DFT results

## Ga$_{2}$Al$_{2}$N$_{3}$P(11$\bar{2}$0) slab (P3m1), t$_{film}$ = 6.6 Å
DFT (PBE) results
ionization potential (IP): 5.0 eV

## GaAl$_{3}$P$_{2}$Sb$_{2}$ (P$\bar{4}$m2), neutral gallium vacancy defect, 32 atoms per supercell, pure elements as reference
PET-OMAD-S (machine-learned potential) results
defect formation enthalpy ΔH$_{f}$: 1.8 eV

## ScZn$_{2}$Te$_{3}$H (P$\bar{6}$m2)
r2SCAN meta-GGA results
near-Fermi-level density of states (DOS, window half-width ≈ 0.2 eV): 0.106 states/eV per atom

## YScInN$_{3}$ (yttrium scandium indium nitride), slab cut parallel to the (110) plane, approximately 10 Å thick, with La on the outermost Y sites
HSE06 hybrid DFT results
E$_{vac}$ − E$_{CBM}$: 2.2 eV

## luzonite-type InGa$_{3}$P$_{4}$ (P$\bar{4}$3m)
DFT-LDA results
aggregate shear-wave velocity V$_{S}$: 3.308 km/s
Debye characteristic temperature from elastic data: 397.0 K

## Sr$_{3}$Hg$_{2}$ intermetallic (P4/mbm), neutral strontium vacancy defect (6-fold site), 30-site supercell, μ_Sr at the Sr-rich limit
PET-MAD-S 1.6 (machine-learned potential) results
defect formation enthalpy ΔH$_{f}$: 1.6 eV

## TaMo$_{3}$N$_{4}$ (tantalum molybdenum nitride) (P$\bar{3}$m1)
r2SCAN meta-GGA results
near-Fermi-level density of states (DOS, window half-width ≈ 0.2 eV): 0.338 states/eV per atom

## Mo$_{4}$S$_{5}$Se$_{3}$ (P3m1), selenium-site bismuth (site 2 of 3), 1 out of 9
GFN1-xTB (tight binding) results
remark: doubtful: it relaxed to a cell whose proportions differ from the given one's by over 8%
calculated E$_{LUMO}$ − E$_{HOMO}$: 0.000 eV

## Co$_{2}$CSe (Pmn2$_{1}$)
SCAN results
remark: doubtful: it includes the strain energy of another functional's geometry
formation energy from the elements: 0.3 eV atom⁻¹

## tetraindium tritelluride (R$\bar{3}$m), neutral indium antisite on the tellurium site (site 2 of 2), 28-site supercell, μ_Te at the Te-rich limit
DFT (PBEsol) results
defect formation enthalpy ΔH$_{f}$: 1.3 eV

## YSc$_{5}$N$_{6}$ (yttrium scandium nitride) (Pmmm), scandium-site lead (site 2 of 3), 1 out of 10
SCAN results
calculated largest gap near E$_{F}$: 0.801 eV
calculated E$_{LUMO}$ − E$_{HOMO}$: 0.000 eV

## Ge$_{5}$SiAsP$_{5}$ (Cm), two-dimensional crystal, number of layers: 2
PBE+D3(BJ) results
average distance from each atom to its closest neighbor: 2.344 Å
thickness d from the bottommost to the topmost atom: 11.19 Å
average layer spacing d$_{avg}$: 6.220 Å

## Au$_{3}$Cd$_{2}$ intermetallic (C2/m)
PBE+D3 results
calculated energy band gap: 0.0 eV

## CdMgTe2 (P3m1)
HSE06@PBE results
calculated direct gap E$_{g}$,dir: 2.116 eV

## Sn2Ge2Te3Se (Cm)
MACE-MPA-0 (machine-learned potential) results
compression modulus: 26 GPa

## Ti3Co3Ge2Si (P3), Sb substituting for Ge (next to 3 Co and 6 Ti), 1 in 6
DFT-LDA results
remark: doubtful: it includes the strain energy of another functional's geometry
substitution energy E$_{sub}$: 1.0 eV

## ZrSnS$_{2}$Se$_{2}$ (Pm), two-dimensional crystal, number of layers: 2
DFT-LDA results
near-Fermi-level density of states (DOS, window half-width ≈ 0.2 eV): 0.198 states/eV per atom

## Ca2SrPBi (P4/mmm), (110) surface, 9.2 Å film
DFT (PBE) results
surface formation energy: 0.4 J m-2

## indium, slab cut parallel to the (001) plane, approximately 13 Å thick, with Sn on the outermost In sites
rSCAN results
calculated energy band gap: 0.0 eV

## TiSi$_{3}$O$_{8}$ (C2/m), neutral oxygen vacancy defect (site 3 of 3), 36 atoms per supercell, pure elements as reference
SevenNet-0 (machine-learned potential) results
defect formation enthalpy ΔH$_{f}$: 5.2 eV

## SnGeN$_{2}$(010) slab (Ima2), t$_{film}$ = 3.8 Å
HSE06+D3(BJ) results
E$_{vac}$ − E$_{CBM}$: 3.7 eV

## Si$_{2}$CGe(11$\bar{2}$0) slab (P3m1), t$_{film}$ = 8.5 Å
DFT (PBEsol) results
surface formation energy: 0.4 J m-2

## alpha-chromia, chromium-site tin, 1 out of 16
DFT (PBEsol) results
remark: doubtful: the moment doesn't fit the electron count, so bands are partly filled on this k-mesh
total magnetic moment per cell: 2.962 Bohr magnetons
largest atomic spin magnetic moment: 2.210 Bohr magnetons

## WAlN2 (P3m1), (11-20) surface, 4.5 Å film
AM05 results
work function Φ: 3.3 eV

## TiV2WO10 (Pmn21)
DFT (PBE) results
remark: doubtful
hole effective mass m$_{h}$* harmonically averaged over directions: 2.238 m₀

## VCoSi (F-43m)
DFT (PBE) results
elastic modulus C$_{44}$: 112.2 GPa
Poisson's ratio (Hill): 0.269
aggregate compressional wave velocity V$_{P}$: 7.598 km/s
aggregate shear-wave velocity V$_{S}$: 4.270 km/s
Debye characteristic temperature from elastic data: 597.9 K

## CoFe intermetallic (Imma), (001) facet, t$_{film}$ = 4.0 Å
DFT (PBEsol) results
average distance from each atom to its closest neighbor: 2.338 Å
slab thickness d between the centres of the outermost atoms: 1.997 Å
shortest interatomic distance: 2.338 Å

## ScCu$_{2}$InO$_{4}$ (scandium copper indium oxide) (P2/m), neutral native oxygen interstitial, supercell of 32 atoms
PBE+U results
total magnetic moment per cell: 2 Bohr magnetons
largest atomic spin magnetic moment: 0.434 Bohr magnetons

## Heusler Ni$_{2}$MnSn (Fm$\bar{3}$m)
DFT (PBEsol) results
near-Fermi-level density of states (DOS, window half-width ≈ 0.4 eV): 0.650 states/eV per atom
near-E$_{F}$ spin polarization: -26.25 %
largest atomic spin magnetic moment: 3.464 Bohr magnetons

## In2GaAl2P5 (R3m), (11-20) surface, 6.0 Å film
DFT (PBEsol) results
average distance from each atom to its closest neighbor: 2.377 Å
slab thickness d between the centres of the outermost atoms: 4.642 Å
shortest interatomic distance: 2.317 Å

## corundum-type In2O3 (R-3c)
HSE06 hybrid DFT results
calculated energy band gap: 2.8 eV
experiment: band gap = 3.0 eV (corundum type, approximate)

## Ag$_{2}$CuIn intermetallic (P3m1), (11$\bar{2}$0) facet, t$_{film}$ = 4.5 Å
DFT (PBE) results
remark: doubtful: it includes the strain energy of another functional's geometry
surface formation energy: 0.6 J m-2